Computed values

Ca2 Ga2 O5 [Ima2], -1.2% uniaxial strain parallel to [010] by r2SCAN -> volume 12.1 Å³/atom